Calculated properties

Calculations on TaPbS2 (space group P63/mmc) with DFT-PBEsol (remark: doubtful) yield a density of electronic states g(E) within roughly 0.2 eV on either side of the Fermi level of 0.371 states/eV per atom.

Calculations on K2TaNbO6 (space group R3m) with MACE-MPA-0 (machine-learned potential) yield an average volume per atom of 13.4 Å3/atom.